DFT results

When GaN (wurtzite), Sb content 33.3% of cation sites (stress-free, one quasi-random Ga32Sb16N48 cell, single domain) is calculated with DFT (PBEsol) (remark: not checked against measurements), the stiffness matrix element C11 is 208 GPa, the stiffness matrix element C12 is 87 GPa, the stiffness matrix element C13 is 84 GPa, the stiffness matrix element C33 is 160 GPa and the stiffness matrix element C44 is 47 GPa.